Simulation summary

Crystal; Space group; System; Theory; Remark; Result
RuSi; Pm-3m; dissolved La, rich limits set by the pure elements or spontaneous vacancies, ignoring other compounds; r²SCAN; "this method missed its lab check; this route is in doubt"; "equilibrium activation energy for diffusion by the Ru vacancy mechanism, relative to its most stable site (Ru-rich limit) 5.46 eV; equilibrium activation energy Q for diffusion via Ru vacancies in the Si-rich limit, measured from its lowest-energy site 4.65 eV"
cubic RuTi; Pm-3m; dissolved Ge, element-rich limits at μi = μi(pure element) or where a vacancy formation energy reaches zero, other compounds neglected; PBEsol on r2SCAN geometries; "the same calculation in r2SCAN missed its lab check; this route is in doubt"; "equilibrium activation energy for diffusion by the Ru vacancy mechanism, relative to its most stable site (Ru-rich limit) 8.91 eV; equilibrium activation energy Q for diffusion via Ti vacancies in the Ru-rich limit, measured from its lowest-energy site 4.89 eV; equilibrium activation energy Q for diffusion via Ru vacancies in the Ti-rich limit, measured from its lowest-energy site 5.21 eV; equilibrium activation energy for diffusion by the Ti vacancy mechanism, relative to its most stable site (Ti-rich limit) 7.22 eV"
tetragonal Ru2Al3; I4/mmm; dissolved Nb, element-rich limits at μi = μi(pure element) or where a vacancy formation energy reaches zero, other compounds neglected; r²SCAN; "this method missed its lab check; this route is in doubt"; "equilibrium activation energy for diffusion by the Ru vacancy mechanism, relative to its most stable site (Ru-rich limit) 8.54 eV; equilibrium activation energy Q for diffusion via Al vacancies in the Ru-rich limit, measured from its lowest-energy site 3.28 eV; equilibrium activation energy Q for diffusion via Ru vacancies in the Al-rich limit, measured from its lowest-energy site 3.65 eV; equilibrium activation energy for diffusion by the Al vacancy mechanism, relative to its most stable site (Al-rich limit) 4.77 eV"